{"compound": "rhodium silicide", "space_group": "Pnma", "system": "vanadium diffusing by the vacancy mechanism, Rh-substitutional, in a pair with V_Rh, axes chosen so that c > a > b, rich limits at Δμi = 0 or zero vacancy formation energy, whichever is reached first, without other compounds", "method": "optB86b-vdW on r2SCAN geometries", "remark": "the same calculation in r2SCAN missed its lab check; an upper bound; diffusion in real samples may be far faster", "activation energy of diffusion with equilibrium vacancies, Rh-rich [eV]": 5.32, "activation energy of diffusion with equilibrium vacancies, Si-rich [eV]": 3.75}
{"compound": "O_i near the HfO2/SiO2/Si0.5Ge0.5(001) interface (Si0.5Ge0.5 strained to Si)", "system": "6.7 Å into the Si0.5Ge0.5 from interface 1, the upper (001) face of Si0.5Ge0.5 against SiO2, bonded to 2 Si at charge 0, Fermi level at the VBM of Si0.5Ge0.5, against O2 molecules", "method": "HISS", "remark": "one site in one model; not converged with the cell's size; not checked against measurements", "formation energy of the 0 charge state [eV]": -3.15}
{"compound": "gaseous Fe(C6H6)(C4H6)", "system": "name: (benzene)(butadiene)iron", "method": "ωB97M-V without VV10//ωB97X-D3(BJ)", "remark": "not checked against measurements", "average static electronic dipole polarizability [Å3]": 19.8}
{"compound": "perovskite GdScO3", "system": "(110) film at -2% biaxial strain, space group Pnma, pseudocubic axes a ≤ b, single domain at 0 K and fixed strain", "method": "LDA", "remark": "not checked against measurements", "cross-plane relative permittivity εr from the D–E chord between ±1 MV/cm": 21.6, "induced out-of-plane polarisation at a field of 1 MV/cm [μC/cm²]": 1.82, "electrostatic energy density stored at 1 MV/cm along the film normal [J/cm³]": 0.91}
{"compound": "Zn/W co-substituted rutile TiO2 (1 Zn and 1 W per 16 f.u., each replacing one Ti)", "system": "energetically lowest arrangement found, zero-stress geometry, Fmm2, a_rutile ≤ b_rutile, monodomain at 0 K, strain-clamped", "method": "r2SCAN+rVV10 with PBEsol's Born charges and ε∞", "remark": "this method missed its lab check; functionals disagree over twofold along one direction; undoped rutile TiO2 comes out much too soft", "mean static dielectric constant ε0": 349, "a-axis static dielectric constant": 342, "static dielectric constant along b": 342, "static k value in the c direction": 364}
{"compound": "amorphous ternary oxide containing indium and zinc in a mole ratio of 5 to 1", "system": "O atom (bonded to 2 In and 2 Zn; 3.59 Å from the defect) at an O vacancy (charge +2; the missing O was bonded to 3 In and 1 Zn; nearest metals In at 2.2 Å, In at 2.3 Å, Zn at 2.7 Å, In at 2.7 Å and In at 3.4 Å)", "method": "HSE06 on r2SCAN geometries", "remark": "such values missed their lab check; a learned potential made the glass", "¹⁷O quadrupolar coupling constant C_Q [MHz]": 1.30}
{"compound": "the aqueous oxidation of the Ge-Ge bond of Ge(GeH3)2(OH)-GeH3 (a cluster model of germanium) by H2O2 with F⁻", "system": "3 further explicit waters, etchant at 1 mol/L, its parts already together, multistep oxidation", "method": "ωB97M-V/SMD//B3LYP-D4", "remark": "this method missed its lab check; the change with temperature is unreliable; ωB97M-V's barriers for Ge and SiGe are far above those from measured etch rates", "largest free energy barrier at 80 °C measured from the reactants or any preceding minimum [kJ mol⁻¹]": 138.7, "log10 of the Eyring rate constant per bond (s⁻¹) at 80 °C and 1 M preassociated etchant": -7.6}
{"compound": "gallium(III) nitride", "system": "complex of an arsenic substitutional on nitrogen and a hydrogen interstitial defect, charge 0, spin 1/2, about Cs symmetry, nucleus: N with 4 Ga at 1.90 to 1.96 Å, 1.96 Å from the atom with the most spin, mean of 2 alike", "method": "r2SCAN on HSE06 geometries", "remark": "this charge is never the stable one; the sign means little, as η is near 1", "CQ(¹⁴N) [MHz]": 0.85}
{"compound": "gaseous TiCl(NMe2)2", "system": "name: chlorobis(dimethylamido)titanium", "method": "binary-encounter-Bethe (BEB) theory on G0W0 levels//ωB97X-D3(BJ)", "remark": "not checked against measurements", "Maxwellian-averaged ionization rate coefficient at an electron temperature of 2 eV [m³/s]": 9.3e-16, "Maxwellian-averaged ionization rate coefficient at an electron temperature of 3 eV [m³/s]": 6.3e-15, "Maxwellian-averaged ionization rate coefficient at an electron temperature of 5 eV [m³/s]": 3.7e-14, "Maxwellian-averaged ionization rate coefficient at an electron temperature of 10 eV [m³/s]": 1.8e-13}
{"compound": "BF3 on aminated monoclinic HfO2(001) bearing 3.8 nm⁻² bridging NH2 and 3.8 nm⁻² bridging OH", "system": "coverage 0.95 × 10¹⁴ cm⁻², molecular state", "method": "r2SCAN+rVV10", "remark": "not checked against measurements; the surface is metastable, as it has a lower form", "adsorption energy, negative when adsorption is favourable [eV]": -1.71}
{"compound": "Mo interfacial diffusion along the coincidence boundary between Rh(111) and 3C-SiC(111) terminated by Si", "system": "4:3 heterointerface supercell, azimuthal angle 30°, misfit strain of 0.7% and 0.7% accommodated in SiC", "method": "GGA-PBEsol", "remark": "the same calculation in r2SCAN missed its lab check; an idealized interface", "energy of substitutional Mo above the most favourable Mo configuration there [eV]": 0.00, "relative energy of the substitutional Mo–vacancy pair on Rh sites, referenced to the most stable Mo state there [eV]": 1.49}
{"compound": "gas-phase formation of WOClF3 and TiCl3F from WOF4 and TiCl4 via ligand exchange", "method": "r2SCAN-D4//ωB97X-D3(BJ)", "remark": "not checked against measurements", "ΔH_rxn at 298 K [kJ mol⁻¹]": 1.1}
{"compound": "gallium(III) arsenide", "system": "complex of antisite gallium on the arsenic sublattice and a lithium interstitial defect, net charge -1 e", "method": "r²SCAN", "average Bader charge of 3 As atoms 5.0 Å from the defect center [e]": -0.67}
{"compound": "α-cristobalite SiO2(101) surface with 4.9 single silanol groups per nm²", "system": "band of the O-H stretch of OH bonded to Hf and Ta (one mode per cell) at the reacting site after the step Ta-O-H* + HfCl4 → Ta-O-HfCl3* + HCl (earlier: TaCl5 binds at O-H and loses Cl as HCl, then H2O replaces the grafted group's Cl with OH, releasing HCl (four times)), computational cell 1.6 nm² in area", "method": "GGA-PBEsol", "remark": "such values missed their lab check in r2SCAN+rVV10; the product may have lower forms", "harmonic vibrational wavenumber ν̃ [1/cm]": 3697}
{"compound": "a-InGaZnO4 cooled at a rate of 3 × 10¹² K/s", "system": "O atom (neighbours Zn at 1.94 Å (which has 4 O), Zn at 2.03 Å (4 O), Zn at 2.11 Å (4 O), In at 2.13 Å (6 O); 3.46 Å from the defect) at an O vacancy (charge +2; the missing O was bonded to 2 In and 2 Zn; nearest metals Zn at 2.1 Å, In at 2.2 Å, In at 2.3 Å, Zn at 2.5 Å and Ga at 2.7 Å), spectrum broadened by 1 eV, photon energies calibrated using the experimental ZnO peak", "method": "r2SCAN with a full core hole", "remark": "such values missed their lab check; a learned potential made the glass; includes a lasting rearrangement of the glass", "oxygen K-edge XAS onset (0.25 Mb cross-section threshold) [eV]": 531.93, "absorption-weighted mean photon energy ⟨E⟩ at the O K edge from 528 to 548 eV [eV]": 538.40, "O K-edge XANES peak energy (peak 1 of 3) [eV]": 534.0, "E_peak (O K-edge XAS, 2nd of 3 peaks) [eV]": 536.3, "O K-edge XANES peak position (peak 3 of 3) [eV]": 543.0}
{"compound": "In-substituted rutile TiO2 (16-f.u. supercell, 2 In_Ti, 1 oxygen vacancy)", "system": "energetically most favorable arrangement found, stress-free (P1), referred to the ideal rutile cell with a ≤ b", "method": "r2SCAN+rVV10", "remark": "not checked against measurements; the rutile cell can't hold a distortion that may lower it; undoped rutile TiO2 comes out much too soft; includes local shifts around the defects", "polar displacement parallel to a averaged over titanium sites [Å]": 0.039, "b component of the average Ti polar displacement [Å]": 0.044, "average c-axis polar displacement of titanium atoms [Å]": 0.005, "formal-charge ionic polarization [μC/cm²]": 9.4}
{"compound": "third intermediate (INT3) in the aqueous hydrolysis of the Si-O bond of Si(OH)3-OSi(OH)3, a cluster model of SiO2", "system": "6 further explicit waters, in pure water, associative path; at this point: adduct", "method": "ωB97M-V/SMD//B3LYP-D4", "Wiberg bond index (WBI) for the Si-O bond to the departing group": 0.34, "charge of the central Si in Knizia's intrinsic atomic orbital scheme [e]": 1.89, "charge of the departing O atom in the intrinsic atomic orbital basis [e]": -0.86}
{"compound": "CH3OH* → CH3O* + H* on Mo(321) already carrying 2.7 × 10¹⁴ CH2CHCH2/cm²", "system": "slab area 1.11 × 10⁻¹⁴ cm² per cell", "method": "RPBE//rev-vdW-DF2", "transition-state energy relative to that on the clean surface, both referenced to the gas phase [eV]": 0.27}
{"compound": "amorphous ternary oxide containing indium and gallium in a mole ratio of 3 to 1", "system": "O atom (bonded to 3 In and 1 Ga; 3.46 Å from the defect) at an O vacancy holding two H (charge +2; as one H on metal and a hydroxyl; the missing O was bonded to 3 In and 1 Ga; nearest metals Ga at 2.0 Å, In at 2.1 Å, In at 2.2 Å, In at 2.4 Å and In at 3.6 Å)", "method": "HSE06 on r2SCAN geometries", "remark": "such values missed their lab check; a learned potential made the glass", "¹⁷O quadrupolar coupling constant C_Q [MHz]": 2.73}
{"compound": "4H-silicon carbide", "system": "complex of a chlorine substitutional on carbon and a hydrogen interstitial defect, at a hexagonal (h) C lattice site, total spin moment 1 μB in the +1 charge state and 0 μB in the 0 charge state, a metastable rather than ground state in the +1 charge state", "method": "DD-r2SCAN", "configuration coordinate displacement ΔQ for the +1/0 transition [amu^½ Å]": 0.96, "largest atomic displacement between the +1 and 0 charge states [Å]": 0.12}
{"compound": "amorphous mixed oxide of indium, gallium and zinc in the atomic proportions 3:1:1", "system": "O vacancy holding one H (charge 0; as H on metal; the missing O was bonded to 2 In and 1 Zn; nearest metals In at 1.9 Å, Zn at 2.0 Å, In at 2.5 Å, Ga at 3.3 Å and In at 3.5 Å)", "method": "LAK on r2SCAN geometries", "remark": "not checked against measurements; a learned potential made the glass; it may ionize in a larger cell; this form is never the stable one in HSE06", "square root of the second central moment of the full EPR spectrum due to In, Ga and H hyperfine interactions [mT]": 386.8, "root-mean-square width of the entire electron spin resonance spectrum arising from indium, gallium and hydrogen hyperfine interactions (neglecting the nucleus that broadens it most) [mT]": 26.5, "spin participation ratio (as a fraction of a cell of about 170 atoms)": 0.038}
{"compound": "monoclinic gallium(III) oxide", "system": "tungsten substitutional on gallium, octahedral Ga site, charge state +2, 1 unpaired electron, no phonon–free-carrier scattering, 1×10²⁰ cm⁻³, direction-averaged", "method": "PBEsol (partly with r2SCAN force constants) + T-matrix and Boltzmann transport", "remark": "the same calculation in r2SCAN missed its lab check on dopants that give free carriers; the defect's scattering is probably a little low; leaves out scattering by the defect's spin or reorientation", "κL (300 K, defect IFC perturbation only) [W/(m K)]": 14.8}
{"compound": "(-111)-oriented monoclinic ZrO2 after surface hydroxylation (4.5 × 10¹⁴ OH/cm² in bridging sites)", "system": "C atom (bonded to H and 2 N) of intact adsorbed imidazole, coverage 0.75 × 10¹⁴ cm⁻²", "method": "r2SCAN ΔSCF on r2SCAN+rVV10 geometries", "remark": "its lab check passed, but had no case like this", "C 1s BE (vs. E_vac of the adsorbate-free surface, one-point calibration to experiment) [eV]": 291.54}
{"compound": "the aqueous cleavage of the Ge-O bond of Ge(OH)3-OSiH3 (a cluster model of SiGe's oxide) by water", "system": "no further explicit waters, etchant at 1 mol/L, an alternative to the lowest path found, associative path", "method": "ωB97M-V/C-PCM//B3LYP-D4", "remark": "this method missed its lab check", "largest free energy barrier at 25 °C measured from the reactants or any preceding minimum [kJ mol⁻¹]": 104.0}
{"compound": "amorphous mixed oxide of indium, gallium and zinc in the atomic proportions 1:3:6", "system": "In atom (bonded to 5 O; 3.01 Å from the defect) at interstitial H (charge -1; as a hydroxyl; nearest metals Ga at 2.5 Å, Zn at 2.5 Å, In at 3.0 Å, In at 3.0 Å and Ga at 3.0 Å)", "method": "HSE06 on r2SCAN geometries", "remark": "such values missed their lab check, which had only other elements; a learned potential made the glass; it may ionize in a larger cell; metals trap two of the electrons, and in HSE06 such forms are almost never as stable as charge +1", "C_Q(¹¹⁵In) [MHz]": -226}
{"compound": "gallium(III) phosphide", "system": "complex of a nitrogen substitutional on phosphorus and a phosphorus vacancy, charge +3, atom: P with 4 Ga at 2.34 to 2.41 Å, 3.8 Å from the defect", "method": "r2SCAN ΔSCF", "remark": "such values missed their lab check, which had only other elements; one k-point can split like atoms by about 0.3 eV", "P 2p XPS chemical shift relative to the defect-free host [eV]": 0.96, "initial-state component of the phosphorus 2p XPS chemical shift, referenced to the defect-free host [eV]": 1.00, "final-state contribution to the P 2p core-level shift relative to the perfect crystal [eV]": -0.04}
{"compound": "HZO", "space_group": "P-1", "system": "platinum substitutional on hafnium, ordered structure, atoms exchanged with the bulk elements", "method": "rev-vdW-DF2 with HSE06 band edges", "remark": "not checked against measurements", "defect formation energy with EF halfway between the VBM and CBM [eV]": 10.22, "preferred defect charge q with the electron chemical potential at mid-gap [e]": 0.00}
{"compound": "nickel monosilicide", "space_group": "Pnma", "system": "free-standing (100) nanofilm (thickness 1.28 nm), 20 atomic planes, both surfaces ending in Si 0.87 Å above the adjacent Ni plane as cut, ordered N overlayer adsorbed on the upper surface at a coverage of 5.4 atoms nm⁻²", "method": "RPBE on rescaled r2SCAN geometries", "remark": "this method missed its lab check on elements' work functions; partly reconstructed from the ideal cut", "average work function of the top and bottom surfaces [eV]": 4.92}
{"compound": "V_As near the interface of coherently strained In0.5Ga0.5As on InP(001)", "system": "3.7 Å into the In0.5Ga0.5As from interface 1, at a site bonded to 2 Ga + 2 In, Fermi level at the VBM of In0.5Ga0.5As, against grey As", "method": "HSE", "remark": "one site in one model; not checked against measurements", "formation energy of the +3 charge state [eV]": 2.63, "formation energy of the +2 charge state [eV]": 2.69, "formation energy of the +1 charge state [eV]": 2.15, "formation energy of the 0 charge state [eV]": 2.94, "formation energy of the -2 charge state [eV]": 4.78}
{"compound": "Cu at the fcc Al Σ19(331)[1-10] symmetric tilt grain boundary", "system": "preferred interstitial site, areal solute density 1/0.87 nm⁻²", "method": "r²SCAN", "remark": "this method missed its lab check", "segregation energy relative to a substitutional site in bulk Al (negative = favorable segregation) [eV]": -0.35}
{"compound": "the reaction Ir(MeCp)(cod)* → Ir(cyclo[C(CH2)CHCHCHCH])(cod)* + H* on Ir(111) precovered with 5.6 NH per nm²", "system": "1.61 nm² cell, cod: 1,5-cyclooctadiene", "method": "optB88-vdW//rev-vdW-DF2", "remark": "the same calculation in rev-vdW-DF2 missed its lab check on clean surfaces' barriers; the layer has a lower arrangement that the search missed; the barrier may be too high, as the path starts above the reactants' lowest state; the search may have missed a lower arrangement of the layer; any barrier to entering the layer is left out", "apparent activation barrier, referenced to the gas-phase reactant [eV]": 0.09}
{"compound": "GaMe3 adsorbed on zinc-blende ZnS(110), with one H2S for each top Zn, a third of them split into SH and H", "system": "coverage 0.82 × 10¹⁴ cm⁻², molecular state", "method": "r2SCAN+rVV10", "remark": "not checked against measurements", "adsorption energy, negative when adsorption is favourable [eV]": -0.77}